Computed values

compound & case & functional & remark & most stable charge state over the full E$_{F}$ range of the a-InGaZnO$_{4}$ bandgap [e] \\
\hline
H interstitial near the amorphous SiO$_{2}$/amorphous InGaZnO$_{4}$ interface & depth of 1.9 Å in amorphous InGaZnO$_{4}$ from interface 2, 1 O neighbor(s) in charge state +1, 1 O neighbor(s) in charge state -1 & HISS & one site in one model; shallow levels aren't counted & 1 \\
W_Ga near the a-Al$_{2}$O$_{3}$/a-InGaZnO$_{4}$ interface & z = 0.5 Å into amorphous InGaZnO$_{4}$, with z = 0 at interface 1 & TASK & one site in one model; shallow levels aren't counted; includes a wider rearrangement of the stack & 3 \\